Simulation summary

Calculations on Ag₂Cu (space group #129) with PET-MAD-S 1.6 (machine-learned potential) yield a heat of formation of 0.05 eV/atom.
Calculations on AlCuPt (space group #164) with HSE06 (remark: doubtful: it includes the strain energy of another functional's geometry) yield a heat of formation of -0.76 eV/atom.
With AM05, we obtain for Co₂Cu₆NiPt (space group #6) (remark: doubtful: it includes the strain energy of another functional's geometry) a heat of formation of 0.05 eV/atom.
Calculations on AlN₅Sc₂Y₂ (space group #12) with r2SCAN yield a heat of formation of -1.79 eV/atom.
Calculations on PbSe₃Sn₃Te (space group #38) with PBEsol yield a heat of formation of -0.42 eV/atom.
With PBEsol, we obtain for CdCsKO₄Pb (space group #10) a heat of formation of -1.17 eV/atom.
With LAK, we obtain for SnGeBi4Te8 (space group Cm) (remark: doubtful: it includes the strain energy of another functional's geometry) a heat of formation of -0.10 eV/atom.
Calculations on Nb2NiSi2 (space group Immm) with r2SCAN yield a heat of formation of -0.77 eV/atom.
Calculations on ordered Hg₀.₂₅Zn₀.₇₅S₀.₇₅Se₀.₂₅ (space group #160) with rev-vdW-DF2 (remark: doubtful: it includes the strain energy of another functional's geometry) yield a heat of formation of -0.67 eV/atom.
With HSE06, we obtain for ordered Cs₂AuCuTe₀.₅SeS₀.₅ (space group #1) a heat of formation of -0.85 eV/atom.
Calculations on C₅Hf₆O (space group #12) with r2SCAN yield a heat of formation of -1.47 eV/atom.
Calculations on wurtzite-stannite CdCu₂S₄Si with LDA (remark: doubtful: it includes the strain energy of another functional's geometry) yield a heat of formation of -0.60 eV/atom.
With SOGGA, we obtain for WFe2Ni (space group I-4m2) (remark: doubtful: it includes the strain energy of another functional's geometry) a heat of formation of 0.01 eV/atom.
Calculations on Hg₃La₂Mg₃Pd₆Sr (space group #22) with AM05 (remark: doubtful: it includes the strain energy of another functional's geometry) yield a heat of formation of -0.56 eV/atom.
Calculations on Ni₃P₄PdTi₃ (space group #6) with HSE06 (remark: doubtful: it includes the strain energy of another functional's geometry) yield a heat of formation of -1.02 eV/atom.
With r2SCAN+rVV10, we obtain for CV₃ (space group #63) a heat of formation of -0.44 eV/atom.
Calculations on As₈Ge₂PbSnZn₄ (space group #5) with PET-MAD-S 1.6+D3(BJ) (machine-learned potential) yield a heat of formation of -0.19 eV/atom.
Calculations on BiLa₃Se₂ (space group #164) with r2SCAN+D3(BJ)-ATM yield a heat of formation of -1.94 eV/atom.
Calculations on ordered Pd₂In₀.₅Ga₂.₅ (space group #8) with SevenNet-l3i5 (machine-learned potential) yield a heat of formation of -0.52 eV/atom.
With PET-OMat-S (machine-learned potential), we obtain for Zr5TiN (space group Cm) a heat of formation of -0.52 eV/atom.
With r2SCAN, we obtain for Br₄Cl₂MnTl₂ (space group #139) a heat of formation of -1.11 eV/atom.
With r2SCAN, we obtain for ordered Ta₁.₂₅Nb₀.₇₅C (space group #8) a heat of formation of -0.69 eV/atom.
With r2SCAN, we obtain for ordered LaRuSn₀.₂₅Ge₀.₂₅Si₀.₅ (space group #107) a heat of formation of -0.74 eV/atom.
With PET-OMat-S (machine-learned potential), we obtain for InLaNi₂ (space group #194) a heat of formation of -0.38 eV/atom.